Compound, System, Method, Remark, "Hirshfeld atomic spin moment, Al [Bohr magnetons]", N↑ − N↓ [Bohr magnetons]
lone aluminum adatom on suspended monolayer 1H-WS2 with one oxygen dopant replacing an S atom of the upper face, landing site when arriving from above, r2SCAN+rVV10, the spin state depends on the k-mesh, 0.00, 1